r²SCAN+rVV10 run on AlIn3N3As [P3m1, trigonal], Sn-on-As substitution (Sn_{As}), 1 out of 4 finished: substitution energy = 2.23 eV
r²SCAN+SOC run on Al3RhCa2 [R-3m, rhombohedral], La-on-Ca substitution (La_{Ca}), 1 out of 8 finished: substitution energy = -0.25 eV
optB88-vdW run on CuPdCa2P2 [P-6m2, hexagonal], Zr-on-Ca substitution (Zr_{Ca}), 1 out of 18 (remark: doubtful: it includes the strain energy of another functional's geometry) finished: substitution energy = 0.18 eV
GGA-PBEsol run on MoW2TaP4 [P3m1, trigonal], B-on-P substitution (B_{P}) (next to 3 Mo and 3 W), 1 out of 16 finished: substitution energy = 0.74 eV
HSE run on Hf5BN4 [I4/m, tetragonal], Se-on-N substitution (Se_{N}), 1 out of 12 (remark: doubtful: it includes the strain energy of another functional's geometry) finished: substitution energy = 4.02 eV
SevenNet-0 (machine-learned potential) run on BaCaMnTe3 [Cmcm], Bi substituting for Te (6-fold site), 1 in 18 (remark: not the ground state) finished: substitution energy = 1.68 eV
rev-vdW-DF2 run on ZrIrSn [P-62c], Ga substituting for Sn, 1 in 12 (remark: doubtful: it includes the strain energy of another functional's geometry) finished: substitution energy = -0.70 eV
GGA-PBEsol run on wolframite-type WMgO4 [P2/c, monoclinic], Cu-on-Mg substitution (Cu_{Mg}), 1 out of 4 finished: substitution energy = 5.40 eV
HSE run on FeLa2LiO6 [R-3, rhombohedral], P-on-Fe substitution (P_{Fe}), 1 out of 4 (remark: not the ground state) finished: substitution energy = -4.38 eV
PET-MAD-S 1.6 (machine-learned potential) run on A15 Mo3Ge, Ta-on-Ge substitution (Ta_{Ge}), 1 out of 8 finished: substitution energy = 0.68 eV
PET-OMat-S (machine-learned potential) run on In4IrSr [Pmma, orthorhombic], Zn-on-In substitution (Zn_{In}) (next to 2 Ir), 1 out of 16 finished: substitution energy = -0.19 eV
SCAN+rVV10 run on MoSi2-type PdTi2, Mo-on-Ti substitution (Mo_{Ti}), 1 out of 18 (remark: doubtful: it includes the strain energy of another functional's geometry) finished: substitution energy = 1.17 eV